Computed values

HISS gives C_i near the SiO2/4H-SiC interface, polar (0001) and (000-1) faces (0.7 Å into the 4H-SiC from interface 2, the C face, (000-1), of 4H-SiC against SiO2, bonded to 1 C + 3 Si at charge +2, bonded to 1 C + 1 H + 2 Si at charge -2) (remark: one site in one model; the same calculation in HSE06 missed its lab check) a transition level above valence band of 4H-SiC (+2/+1) of 0.64 eV and a transition level above valence band of 4H-SiC (+1/0) of 1.56 eV.